Calculated properties

Q: What does r2SCAN give for LaThZn4 (space group Pmmm) (1 + 1 superlattice)?
A: The average distance between La and its 14 nearest neighbours is 3.282 Å.